Relaxed structures from a DFT study of these cases:
- W on Ga's site with added F near the interface of amorphous HfO2 on amorphous InGaZnO4
- W on Ga's site near the interface of amorphous HfO2 on amorphous InGaZnO4

They can include metastable forms and reference structures, such as a clean host or a free molecule. Learned potentials proposed many of the starting structures, and made any amorphous part.

A periodic cell (FGa19Hf40In20O160WZn20, charge +2), relaxed in HSE06:
261
Lattice="11 0 0 0 11 0 0 0 26.3517" pbc="T T T"
O 7.837 0.982 0.03
O 6.008 8.351 0.183
In 1.752 9.277 0.241
O 4.44 5.628 0.39
O 5.141 0.02 0.473
Ga 0.907 4.375 0.735
In 9.431 2.178 0.798
O 10.38 5.587 0.842
O 3.393 8.162 0.773
Zn 5.189 1.977 1.001
O 0.258 7.926 1.236
O 7.625 9.746 1.548
O 7.115 5.409 1.771
Zn 6.881 7.514 1.753
In 9.68 9.579 1.82
O 0.73 10.278 1.843
In 1.859 1.029 1.866
In 4.757 9.524 1.859
Zn 7.228 0.585 1.996
O 1.843 5.474 2.012
O 0.933 2.948 2.057
Ga 8.972 5.497 2.082
O 3.634 2.085 2.209
In 3.789 6.423 2.181
O 6.661 2.439 2.251
O 8.73 7.395 2.326
O 9.254 3.686 2.538
O 9.245 0.88 2.584
Ga 0.71 6.814 2.637
O 3.127 10.392 2.89
Zn 2.835 3.675 2.968
Zn 6.087 4.138 2.966
O 5.253 7.763 2.988
O 5.768 10.921 3.317
O 4.365 4.778 3.433
O 1.953 7.77 3.639
Ga 1.484 9.685 3.601
Zn 4.15 0.929 3.747
Zn 8.167 2.481 3.748
In 0.014 3.879 3.749
O 10.399 5.967 3.688
O 10.301 9.283 3.892
O 1.169 0.673 4.065
In 9.03 7.604 4.441
In 10.149 0.386 4.524
O 1.834 3.943 4.676
O 7.362 8.823 4.709
Ga 6.832 10.515 4.704
O 6.789 3.308 4.882
O 10.099 2.604 5.071
O 7.348 6.211 5.111
In 5.741 7.566 5.142
O 8.171 0.723 5.179
O 3.702 1.796 5.428
O 3.895 6.526 5.384
O 1.865 9.519 5.471
Ga 2.695 7.886 5.576
In 3.374 4.59 5.789
Ga 6.906 4.713 6.032
In 1.955 0.716 6.053
Zn 5.434 2.286 6.095
O 5.952 0.147 6.213
O 4.336 8.705 6.41
O 10.893 10.818 6.464
O 9.881 7.507 6.579
Ga 10.571 3.048 6.775
O 5.241 4.309 6.82
Zn 0.502 8.963 6.937
Ga 7.724 0.893 7.011
O 10.618 4.86 7.016
O 1.93 7.496 7.334
F 6.625 8.223 7.271
Ga 4.741 10.267 7.263
O 8.143 4.82 7.443
O 0.977 2.057 7.511
O 6.582 2.148 7.714
O 9.238 2.173 7.749
W 9.472 6.178 7.724
O 3.047 10.893 7.714
O 2.803 4.587 7.885
Zn 3.92 7.623 8.101
O 8.463 10.595 8.053
In 10.379 0.481 8.355
Ga 4.681 4.43 8.711
Zn 1.698 6.03 8.683
Zn 2.227 2.879 8.76
O 8.227 6.962 8.781
O 4.911 6.263 8.908
O 0.52 9.691 8.932
O 5.608 10.333 8.874
In 7.894 3.293 8.998
In 7.466 9.063 8.981
O 10.594 6.163 9.208
Zn 5.597 1.284 9.346
O 4.143 2.681 9.309
Ga 2.318 10.137 9.256
O 3.471 8.758 9.776
O 6.291 4.353 9.99
O 7.262 1.782 10.316
O 2.178 0.456 10.465
O 10.194 0.537 10.462
O 2.267 6.027 10.55
In 6.337 6.443 10.463
O 1.468 3.066 10.566
O 9.092 3.904 10.622
O 8.921 9.265 10.644
O 6.319 8.55 10.679
Ga 10.772 9.629 10.738
Ga 9.689 5.667 10.83
Ga 4.867 9.725 10.778
O 5.071 0.503 11.19
Zn 0.711 1.427 11.255
In 8.238 0.381 11.409
In 3.522 1.837 11.375
Ga 2.903 7.567 11.439
O 1.238 8.589 11.377
Ga 1.796 4.547 11.635
O 8.229 6.468 11.551
Zn 6.802 3.204 11.7
O 4.684 6.665 11.917
O 3.584 3.856 11.994
O 10.98 5.141 11.995
O 3.949 9.12 12.412
In 9.723 3.256 12.563
In 8.584 8.483 12.673
O 10.461 9.78 12.672
Ga 4.553 5.102 12.838
O 8.026 2.043 12.882
O 0.002 1.722 13.05
O 6.249 4.402 13.142
O 7.612 10.441 13.105
O 2.82 1.078 13.24
Ga 0.77 8.428 13.174
O 2.068 6.832 13.296
Zn 5.427 8.123 13.281
O 1.418 3.992 13.543
O 10.317 7.343 13.482
Zn 7.71 5.772 13.71
O 7.147 7.587 13.763
Zn 10.44 0.072 13.996
O 9.383 4.624 14.041
Zn 3.287 10.293 13.983
Hf 0.239 5.661 14.143
Hf 1.677 2.212 14.433
O 4.255 5.507 14.646
Hf 7.438 0.914 14.667
O 1.77 8.932 14.679
O 5.727 2.237 15.12
O 4.684 8.286 15.139
Hf 3.001 7.173 15.184
Hf 5.602 4.208 15.447
O 9.074 10.984 15.359
O 0.767 0.377 15.451
O 8.557 2.409 15.702
O 7.279 5.196 15.666
O 1.653 5.735 15.748
O 3.06 2.711 15.834
O 6.136 10.817 15.79
O 0.309 2.82 15.871
O 10.211 6.002 15.93
O 3.389 10.744 15.915
Hf 9.109 4.327 16.224
Hf 4.573 1.215 16.536
Hf 10.116 1.261 16.592
Hf 5.817 8.988 16.71
Hf 1.304 9.763 16.705
O 7.51 8.052 16.916
O 2.415 7.902 17.045
O 10.819 8.264 17.13
O 5.382 4.277 17.372
Hf 0.602 6.409 17.426
Hf 1.793 3.34 17.468
O 10.863 4.296 17.636
O 5.053 7.371 17.812
O 10.526 10.629 17.762
O 8.263 4.636 17.989
O 5.872 1.447 18.065
Hf 9.043 8.744 18.13
Hf 6.723 6.104 18.186
O 9.341 1.971 18.311
O 3.479 2.247 18.259
O 2.322 10.274 18.292
O 2.09 5.152 18.504
O 5.129 9.881 18.47
O 1.034 1.93 18.571
O 7.999 10.399 18.564
Hf 3.545 8.491 18.985
Hf 5.225 3.179 19.17
O 8.116 7.195 19.206
Hf 9.829 3.761 19.311
O 10.581 6.118 19.3
Hf 9.678 0.387 19.637
O 1.665 7.76 19.639
Hf 6.326 0.218 19.746
Hf 2.559 0.821 19.672
O 5.82 5.297 19.72
O 10.004 8.989 19.942
O 6.843 2.485 20.192
O 4.558 1.236 20.37
Hf 1.377 5.762 20.35
O 8.636 4.752 20.548
O 0.54 0.157 20.59
O 4.265 7.581 20.63
O 2.988 9.893 20.587
O 0.439 4.01 20.687
O 9.705 2.176 20.772
O 4.17 3.798 20.786
O 8.116 0.135 20.925
Hf 9.256 6.654 20.912
Hf 0.799 9.109 21.03
O 2.268 1.982 21.369
O 5.987 9.893 21.443
Hf 4.677 5.697 21.586
O 0.17 7.005 21.721
Hf 7.533 3.526 21.764
Hf 0.385 2.225 21.878
O 7.937 7.806 21.88
O 2.545 5.906 21.964
Hf 4.179 9.186 22.236
Hf 4.119 2.293 22.307
O 6.516 5.19 22.287
Hf 7.897 9.759 22.403
O 2.082 8.655 22.596
O 10.088 9.534 22.578
O 4.005 0.176 22.846
O 6.146 2.386 22.877
O 8.968 5.603 22.864
O 5.069 7.362 23.088
O 4.145 4.252 23.185
O 8.663 2.906 23.325
Hf 1.55 6.923 23.436
O 0.591 0.807 23.457
O 0.372 3.381 23.531
Hf 7.282 6.691 23.568
O 8.498 0.067 24.014
O 7.236 8.717 24.141
O 3.247 2.1 24.301
Hf 9.673 4.429 24.399
Hf 10.386 10.407 24.377
O 6.094 0.26 24.573
Hf 7.253 1.969 24.593
O 0.116 6.017 24.601
O 3.935 9.217 24.556
O 2.967 6.297 24.701
Hf 4.099 0.197 24.868
O 5.937 5.821 24.877
O 0.622 8.62 24.933
Hf 1.173 2.067 24.999
Hf 3.981 4.292 25.137
O 8.554 6.322 25.254
Hf 4.599 7.37 25.306
O 5.551 3.017 25.717
O 8.225 3.566 25.699
Hf 7.229 9.965 25.801
O 10.76 0.822 25.919
Hf 10.202 7.262 25.899
O 9.308 9.221 25.941
O 10.761 3.344 25.967
O 2.251 3.687 26.005
O 2.352 0.345 26.123
Zn 6.758 4.767 26.312

A periodic cell (FGa19Hf40In20O160WZn20, charge +2), relaxed in HSE06:
261
Lattice="11 0 0 0 11 0 0 0 26.3517" pbc="T T T"
O 7.814 0.959 0.019
O 5.975 8.335 0.174
In 1.71 9.261 0.244
O 4.396 5.617 0.384
O 5.1 0.019 0.459
Ga 0.874 4.351 0.728
In 9.396 2.161 0.805
O 10.335 5.553 0.817
O 3.361 8.153 0.752
Zn 5.151 1.971 1.006
O 0.236 7.895 1.229
O 7.59 9.734 1.536
O 7.096 5.421 1.764
Zn 6.863 7.524 1.77
In 4.722 9.527 1.842
In 9.639 9.527 1.842
O 0.683 10.266 1.829
In 1.823 1.018 1.861
Zn 7.198 0.578 1.987
O 0.894 2.933 2.046
O 1.814 5.46 1.998
Ga 8.953 5.498 2.1
O 3.597 2.081 2.201
O 6.637 2.444 2.218
In 3.757 6.425 2.176
O 8.718 7.402 2.341
O 9.226 3.678 2.541
O 9.206 0.874 2.585
Ga 0.692 6.8 2.643
O 3.087 10.391 2.865
Zn 2.818 3.674 2.962
Zn 6.07 4.146 2.958
O 5.213 7.782 2.964
O 5.74 10.925 3.311
O 4.342 4.787 3.425
O 1.938 7.769 3.625
Ga 1.438 9.687 3.593
Zn 4.114 0.92 3.74
Zn 8.139 2.477 3.741
In 10.997 3.866 3.749
O 10.376 5.947 3.671
O 10.294 9.274 3.9
O 1.14 0.684 4.048
In 10.129 0.389 4.526
In 9.008 7.58 4.493
O 1.827 3.957 4.661
O 7.359 8.854 4.685
Ga 6.819 10.54 4.7
O 6.742 3.3 4.849
O 7.243 6.211 4.916
O 10.104 2.615 5.091
In 5.718 7.617 5.106
O 8.16 0.746 5.172
O 3.681 1.785 5.417
O 3.888 6.557 5.386
O 1.852 9.545 5.448
Ga 2.686 7.92 5.547
In 3.359 4.62 5.772
Ga 6.864 4.763 5.934
In 1.935 0.717 6.045
Zn 5.415 2.298 6.08
O 5.959 0.186 6.212
O 4.332 8.764 6.371
O 10.877 10.794 6.457
O 9.805 7.421 6.575
Ga 10.556 3.094 6.798
O 5.223 4.308 6.796
Zn 0.468 8.937 6.949
Ga 7.735 0.925 7.012
O 10.72 4.882 7.089
O 8.129 4.877 7.249
F 6.623 8.258 7.234
O 1.942 7.543 7.295
Ga 4.754 10.303 7.263
O 0.961 2.059 7.523
O 6.546 2.15 7.741
O 9.198 2.172 7.693
O 3.068 10.952 7.716
W 9.506 6.123 7.842
O 2.804 4.613 7.88
Zn 3.914 7.655 8.042
O 8.461 10.634 8.086
In 10.389 0.526 8.328
Zn 1.658 6.081 8.637
Ga 4.655 4.473 8.691
Zn 2.203 2.931 8.767
O 8.178 6.981 8.837
In 7.846 3.418 8.877
O 4.912 6.303 8.852
O 0.554 9.772 8.938
O 5.634 10.361 8.871
In 7.509 9.053 8.954
O 10.737 6.666 9.128
Ga 2.344 10.214 9.256
Zn 5.698 1.332 9.374
O 4.129 2.739 9.419
O 9.38 4.63 9.45
O 3.49 8.806 9.733
O 6.271 4.376 9.995
O 10.249 0.617 10.437
O 7.412 1.946 10.363
In 6.37 6.465 10.369
O 2.203 0.535 10.49
O 1.353 3.216 10.508
O 2.373 6.012 10.513
Ga 9.658 5.909 10.703
O 6.36 8.562 10.668
O 8.969 9.32 10.691
Ga 4.927 9.739 10.733
Ga 10.828 9.695 10.736
O 5.213 0.519 11.171
Zn 0.7 1.571 11.228
O 1.277 8.61 11.344
In 8.368 0.459 11.414
In 3.62 1.787 11.371
Ga 2.936 7.617 11.353
Ga 1.524 4.709 11.545
O 8.153 6.425 11.586
Zn 6.895 3.193 11.78
O 10.935 5.63 11.897
O 4.671 6.612 11.861
O 3.971 9.113 12.342
O 3.337 3.659 12.449
O 10.591 9.962 12.643
In 8.57 8.557 12.686
Ga 4.463 5.072 12.776
O 8.252 2.071 12.899
O 6.146 4.34 13.117
Ga 0.828 8.538 13.139
O 7.696 10.506 13.124
O 0.475 1.641 13.166
Zn 5.393 8.079 13.22
O 3.139 1.055 13.348
O 2.001 6.882 13.303
O 1.029 4.116 13.383
In 9.982 2.966 13.563
Zn 7.574 5.804 13.592
O 10.271 7.629 13.608
O 7.119 7.648 13.751
O 9.289 4.824 13.963
Hf 2.22 2.612 14.146
Hf 0.102 5.876 14.072
Zn 3.385 10.254 14.126
Zn 10.923 0.012 14.152
O 4.18 5.516 14.582
Hf 7.692 0.827 14.704
O 1.809 8.979 14.702
O 4.628 8.245 15.072
O 6.133 2.257 15.197
Hf 2.939 7.148 15.161
O 9.396 0.159 15.386
Hf 5.473 4.161 15.424
O 9.129 2.593 15.526
O 7.124 5.256 15.625
O 0.97 0.211 15.746
O 0.956 2.702 15.714
O 3.581 2.925 15.692
O 1.56 5.684 15.659
O 10.126 6.084 15.932
O 6.502 10.804 15.92
O 3.954 10.627 15.983
Hf 8.957 4.519 16.211
Hf 4.881 1.25 16.54
Hf 10.529 1.416 16.734
Hf 5.643 9.07 16.668
Hf 1.099 9.594 16.867
O 2.257 7.773 17.035
O 7.333 8.051 16.962
O 10.656 8.16 17.233
Hf 1.99 3.329 17.367
O 10.782 4.083 17.428
O 5.379 4.288 17.382
Hf 0.565 6.332 17.392
O 4.889 7.388 17.773
O 10.477 10.601 17.858
O 8.166 4.655 17.985
O 5.991 1.454 18.146
Hf 6.567 6.126 18.121
O 3.543 2.192 18.173
Hf 8.885 8.682 18.167
O 1.075 1.852 18.322
O 9.316 1.936 18.293
O 2.318 10.18 18.27
O 2.04 5.099 18.442
O 5.108 9.861 18.541
O 7.939 10.357 18.671
Hf 3.489 8.454 19.015
Hf 5.251 3.197 19.212
O 10.544 5.952 19.218
O 8.002 7.133 19.197
Hf 9.801 3.759 19.256
Hf 9.565 0.404 19.627
Hf 2.575 0.754 19.629
O 1.606 7.712 19.642
O 5.71 5.329 19.701
Hf 6.279 0.147 19.814
O 9.909 8.735 19.991
O 6.83 2.558 20.257
Hf 1.336 5.704 20.334
O 4.537 1.223 20.354
O 0.452 0.105 20.523
O 8.62 4.739 20.506
O 0.457 3.916 20.594
O 2.959 9.895 20.588
O 4.208 7.572 20.656
O 9.664 2.186 20.759
O 4.101 3.775 20.766
Hf 9.206 6.654 20.851
O 8.063 0.131 20.994
Hf 0.688 9.07 21.043
O 2.233 1.905 21.304
O 5.952 9.833 21.479
Hf 4.622 5.678 21.586
O 0.118 6.888 21.695
Hf 7.573 3.561 21.82
Hf 0.356 2.175 21.854
O 2.495 5.857 21.945
O 7.92 7.749 21.907
Hf 4.092 2.275 22.3
O 6.454 5.178 22.266
Hf 4.121 9.16 22.259
Hf 7.864 9.709 22.43
O 2.014 8.607 22.565
O 10.085 9.482 22.559
O 3.983 0.161 22.835
O 6.111 2.398 22.886
O 8.866 5.449 22.85
O 5.015 7.334 23.094
O 4.095 4.229 23.173
O 0.565 0.764 23.431
O 8.65 2.818 23.376
Hf 1.507 6.873 23.423
O 0.347 3.342 23.498
Hf 7.235 6.64 23.57
O 8.477 10.971 24.029
O 7.185 8.666 24.144
O 3.208 2.072 24.277
Hf 9.635 4.384 24.417
Hf 10.371 10.367 24.384
O 3.887 9.202 24.534
O 6.069 0.23 24.559
Hf 7.188 1.962 24.611
O 0.068 5.981 24.575
O 2.927 6.275 24.687
Hf 4.069 0.181 24.863
O 5.886 5.782 24.874
O 0.594 8.583 24.926
Hf 1.142 2.035 24.978
Hf 3.945 4.28 25.13
O 8.526 6.3 25.225
Hf 4.563 7.356 25.307
O 5.506 2.992 25.705
O 8.179 3.557 25.718
Hf 7.216 9.938 25.791
O 10.73 0.784 25.891
Hf 10.173 7.231 25.894
O 9.283 9.177 25.944
O 10.732 3.299 25.959
O 2.213 3.666 25.986
O 2.317 0.328 26.109
Zn 6.727 4.765 26.325

A periodic cell (FGa19Hf40In20O160WZn20, charge +1, net moment 1 μB), relaxed in HSE06:
261
Lattice="11 0 0 0 11 0 0 0 26.3517" pbc="T T T"
O 7.827 0.892 0.031
O 5.94 8.296 0.146
In 1.691 9.231 0.184
O 4.296 5.635 0.361
O 5.14 10.97 0.458
In 9.412 2.082 0.828
Ga 0.943 4.296 0.755
O 10.346 5.481 0.759
O 3.327 8.14 0.771
Zn 5.226 1.933 0.998
O 0.197 7.868 1.199
O 7.605 9.647 1.532
O 7.133 5.357 1.75
Zn 6.892 7.48 1.709
In 4.744 9.47 1.835
In 9.678 9.515 1.811
O 0.747 10.22 1.828
In 1.892 0.97 1.888
Zn 7.227 0.495 2.009
O 1.808 5.441 2.016
O 0.994 2.901 2.099
Ga 8.994 5.443 2.089
O 3.675 2.023 2.211
In 3.757 6.386 2.204
O 6.7 2.365 2.267
O 8.727 7.336 2.35
O 9.25 0.775 2.571
O 9.277 3.622 2.551
Ga 0.697 6.798 2.621
Zn 6.109 4.086 2.923
O 3.146 10.352 2.898
Zn 2.876 3.597 3.004
O 5.252 7.717 2.961
O 5.786 10.854 3.324
O 4.391 4.731 3.382
O 1.949 7.739 3.611
Ga 1.499 9.641 3.598
O 10.402 5.914 3.662
Zn 4.184 0.875 3.756
Zn 8.176 2.449 3.788
In 0.041 3.843 3.769
O 10.307 9.236 3.885
O 1.176 0.624 4.057
In 10.156 0.333 4.529
In 9.028 7.564 4.461
O 1.867 3.894 4.691
O 7.352 8.775 4.729
Ga 6.84 10.47 4.729
O 6.784 3.264 4.901
O 10.109 2.547 5.063
O 7.345 6.15 5.091
In 5.745 7.499 5.119
O 8.181 0.673 5.206
O 3.875 6.489 5.307
O 3.717 1.754 5.419
O 1.906 9.492 5.465
Ga 2.723 7.866 5.597
In 3.361 4.575 5.839
In 1.964 0.701 6.053
Zn 5.438 2.252 6.112
Ga 6.923 4.668 6.059
O 5.962 0.105 6.231
O 4.405 8.622 6.455
O 10.92 10.789 6.458
O 9.858 7.569 6.574
Ga 10.546 3.045 6.777
O 5.234 4.274 6.837
Zn 0.499 8.936 6.949
O 10.698 4.828 6.987
Ga 7.723 0.844 7.054
O 1.931 7.472 7.319
Ga 4.768 10.209 7.292
F 6.82 8.087 7.359
O 0.971 2.043 7.523
O 8.142 4.774 7.451
O 9.216 2.151 7.748
W 9.507 6.174 7.674
O 3.08 10.882 7.699
O 6.566 2.102 7.751
O 2.808 4.564 7.913
O 8.489 10.561 8.105
Zn 3.836 7.594 8.164
In 10.399 0.495 8.343
Zn 1.586 5.952 8.634
Ga 4.669 4.424 8.736
Zn 2.197 2.869 8.826
O 4.896 6.258 8.902
O 5.659 10.295 8.883
In 7.887 3.312 9.011
O 0.524 9.748 8.954
In 7.573 8.979 9.064
O 10.667 6.119 9.167
O 8.337 6.795 9.162
Ga 2.31 10.219 9.262
Zn 5.637 1.272 9.382
O 4.117 2.696 9.424
O 3.434 8.813 9.744
O 6.234 4.335 10.016
O 2.154 0.651 10.366
O 7.276 1.82 10.373
In 6.335 6.427 10.446
O 10.226 0.648 10.455
O 2.281 6.108 10.54
O 1.352 3.307 10.555
O 8.967 4.036 10.675
Ga 9.417 5.895 10.683
O 6.331 8.53 10.713
Ga 4.892 9.697 10.712
O 8.957 9.333 10.777
Ga 10.792 9.766 10.799
O 5.118 0.451 11.182
Zn 0.701 1.611 11.245
In 3.605 1.772 11.423
O 1.21 8.695 11.385
In 8.329 0.485 11.479
Ga 2.852 7.659 11.467
Ga 1.439 4.84 11.551
Zn 6.914 3.301 11.746
O 8.058 6.5 11.777
O 4.632 6.592 11.884
O 10.719 5.483 11.977
O 3.936 9.113 12.325
O 3.546 3.51 12.586
In 9.77 3.494 12.612
O 10.607 10.104 12.718
Ga 4.471 5.055 12.815
In 8.549 8.606 12.81
O 8.194 2.155 12.911
O 0.227 2.056 13.083
Zn 5.407 8.095 13.149
O 6.196 4.434 13.203
Ga 0.781 8.678 13.211
O 7.732 10.562 13.196
O 2.825 1.038 13.285
O 2.006 7.059 13.269
O 1.341 4.419 13.406
Zn 7.564 5.885 13.729
O 10.289 7.665 13.681
O 7.077 7.731 13.877
Zn 10.8 0.388 14.092
O 9.29 4.821 14.134
Zn 3.362 10.354 14.105
Hf 2.094 2.69 14.168
Hf 0.076 5.899 14.21
O 4.172 5.608 14.599
O 1.807 9.121 14.723
Hf 7.746 1.013 14.752
O 4.624 8.411 14.979
Hf 2.974 7.275 15.097
O 6.065 2.337 15.189
O 9.397 0.196 15.434
Hf 5.433 4.216 15.429
O 0.969 0.499 15.658
O 8.874 2.564 15.699
O 3.526 2.95 15.716
O 1.585 5.916 15.683
O 0.908 2.978 15.774
O 7.066 5.342 15.818
O 6.485 10.951 15.933
O 3.918 10.753 15.964
O 10.213 5.997 16.129
Hf 8.954 4.457 16.319
Hf 5.687 9.162 16.537
Hf 4.917 1.319 16.581
O 7.442 8.298 16.65
Hf 1.183 9.842 16.739
Hf 10.43 1.579 16.803
O 2.409 7.948 17.01
O 10.784 8.338 16.979
Hf 2.057 3.289 17.404
O 5.306 4.236 17.4
Hf 0.726 6.613 17.433
O 10.456 3.695 17.591
O 4.985 7.439 17.661
Hf 8.938 8.816 17.841
O 10.518 10.657 17.799
Hf 6.523 6.098 18.024
O 8.049 4.591 18.104
O 6.084 1.475 18.213
O 3.618 2.16 18.211
O 1.159 1.801 18.334
O 2.365 10.232 18.251
O 9.158 1.727 18.414
O 1.978 5.076 18.406
O 5.1 9.864 18.464
O 7.932 10.308 18.612
O 8.021 7.255 18.903
Hf 3.508 8.468 18.918
O 10.554 6.06 19.06
Hf 5.43 3.214 19.245
Hf 9.436 3.562 19.365
O 1.598 7.693 19.486
Hf 2.627 0.775 19.595
O 5.675 5.411 19.633
Hf 9.594 0.239 19.677
Hf 6.272 10.988 19.743
O 9.947 8.87 19.828
O 7.188 2.977 20.189
Hf 1.186 5.594 20.283
O 4.717 1.25 20.4
O 0.562 0.085 20.516
Hf 9.211 6.885 20.521
O 2.982 9.866 20.545
O 0.35 3.841 20.566
O 4.164 7.557 20.601
O 9.711 1.996 20.824
O 4.21 3.752 20.76
O 8.817 4.937 20.768
Hf 0.785 9.048 20.935
O 7.989 0.071 20.953
O 2.312 1.92 21.28
O 5.945 9.705 21.428
Hf 4.54 5.689 21.519
O 0.061 6.939 21.565
Hf 0.412 2.089 21.828
O 2.399 5.811 21.871
O 8.009 7.675 21.922
Hf 7.595 3.747 22.004
O 6.36 5.301 22.203
Hf 4.113 9.13 22.234
Hf 4.148 2.261 22.292
Hf 7.875 9.665 22.409
O 2.001 8.568 22.51
O 10.065 9.515 22.468
O 4.031 0.122 22.822
O 6.167 2.459 22.895
O 4.947 7.341 23.109
O 4.053 4.211 23.165
O 8.53 5.195 23.292
O 0.641 0.696 23.429
O 8.737 2.667 23.388
Hf 1.427 6.844 23.364
O 0.41 3.254 23.514
Hf 7.128 6.66 23.598
O 8.474 10.932 24.012
O 7.138 8.684 24.098
O 3.254 2.018 24.272
Hf 10.379 10.327 24.332
Hf 9.755 4.148 24.441
O 6.087 0.197 24.542
O 10.907 5.965 24.457
Hf 7.237 1.889 24.607
O 2.823 6.29 24.645
O 3.802 9.19 24.571
Hf 4.1 0.149 24.861
O 5.793 5.713 24.863
O 0.564 8.54 24.873
Hf 1.219 1.939 25.003
Hf 4.019 4.223 25.129
Hf 4.451 7.324 25.328
O 8.304 6.52 25.461
O 5.538 2.917 25.685
O 8.249 3.468 25.755
Hf 7.224 9.888 25.784
O 10.753 0.698 25.864
Hf 10.103 7.185 25.875
O 9.296 9.187 25.925
O 10.816 3.179 26.031
O 2.262 3.622 25.984
O 2.348 0.32 26.123
Zn 6.964 4.907 26.215
